Calculated properties

paraelectric LiNbO3 [R-3c] by DFT-PBEsol -> calculated energy band gap 2.44 eV [observed: LiNbO3 (ferroelectric, R3c): optical gap 3.78 eV (direct, optical absorption)]
SnMgO₂ [P4mm, No. 99], under 2 GPa by PBE0@PBE -> calculated energy band gap 2.68 eV
CSi7 [Amm2] by DFT (LDA) -> calculated energy band gap 0.00 eV
Y₃TlZnP₄ [P4̄3m, No. 215], (001) plane strained biaxially by +0.8% by DFT-PBEsol -> calculated energy band gap 0.98 eV
WNbAl₆ [C2/m, No. 12], under 8 GPa by DFT-r2SCAN -> calculated energy band gap 0.00 eV
TaWMo2S8 [Imm2] by PBE+D3(BJ) -> calculated energy band gap 0.00 eV
SrZnOsO₄ [I4mm, No. 107] by DFT-HSE06 -> calculated energy band gap 0.00 eV
Ba₂HfZrO₆ [P4/mmm, No. 123] by HSE06@PBE -> calculated energy band gap 5.11 eV